rhombohedral RbLuO<sub>2</sub> (10-14) covered by rhombohedral Bi (0001) | r²SCAN+rVV10 | shortest distance across: 3.14 Å | interface dipole: 1.12 eV
orthorhombic ZrO<sub>2</sub> (110) covered by cubic Au (111), coincidence cell 2 | r²SCAN+rVV10 | shortest distance across: 2.33 Å | interface dipole: 1.16 eV
Pmn21 TaIrTe4(001) on P63cm GdInO3(11-20) | r²SCAN+rVV10 | shortest distance across: 2.97 Å | interface dipole: -0.389 eV
rhombohedral RbNdSe<sub>2</sub> (10-14) covered by cubic Nb (110) | r²SCAN+rVV10 | shortest distance across: 2.64 Å | interface dipole: 2.20 eV
I4/mcm W5Si3(110) on Fddd Sc2Te3(001) | r²SCAN+rVV10 | shortest distance across: 2.76 Å | interface dipole: 0.219 eV
SiO<sub>2</sub> (001) (P4<sub>1</sub>2<sub>1</sub>2) covered by cubic BaTe (100), coincidence cell 2 | r²SCAN+rVV10 | shortest distance across: 2.27 Å
cubic InSb (110) covered by monoclinic Ni<sub>3</sub>Sn<sub>4</sub> (001) | r²SCAN+rVV10 | shortest distance across: 2.48 Å | interface dipole: 0.0323 eV
monoclinic Al<sub>2</sub>O<sub>3</sub> (100) covered by cubic Na (110) | r²SCAN+rVV10 | shortest distance across: 2.57 Å | interface dipole: 0.654 eV
cubic MgAl<sub>2</sub>O<sub>4</sub> (110) covered by cubic RuAl (110) | r²SCAN+rVV10 | shortest distance across: 1.86 Å | interface dipole: 0.827 eV
cubic PbSe (100) covered by cubic MgAg (100) | r²SCAN+rVV10 | shortest distance across: 2.68 Å | interface dipole: 0.247 eV
cubic Si (100) covered by cubic SrSe (100) | r²SCAN+rVV10 | shortest distance across: 2.47 Å | interface dipole: -1.94 eV
hexagonal Al<sub>5</sub>C<sub>3</sub>N (0001) covered by hexagonal La (0001) | r²SCAN+rVV10 | shortest distance across: 2.82 Å | interface dipole: 0.527 eV